DFT results

| crystal | theory | remark | thermodynamic energy threshold E_thr at 0 K [eV] |
|---|---|---|---|
| OsBr3⁻ formation by electron attachment to gas-phase OsBr4 with loss of a neutral bromine atom | ωB97M-V//ωB97X-D3(BJ) | not checked against measurements; a ground state's spin is unsure | -0.88 |